When Li₆AsO₅Cl (F4̄3m) (+2.25% biaxial strain in the (001) plane) is calculated with HSE06@PBE, the calculated smallest valence-to-conduction band gap at the same k-point is 5.539 eV.
We ran DFT-PBE on Hf9Co2As4 (P4/mbm) and found that its magnetic moment per atom is 0.00 μ_B/atom.
When InB₃N₄ (C2/m) is calculated with rev-vdW-DF2, the V/N is 10.5 Å^3/atom.
We ran PET-OMAD-S (machine-learned potential) on Ag3Hg (Pm-3m) (on the lattice of Ti3Hg) and found that its vL (polycrystal) is 3.703 km s⁻¹, its transverse elastic wave velocity in the polycrystal is 1.752 km s⁻¹ and its Debye characteristic temperature from elastic data is 228.6 K.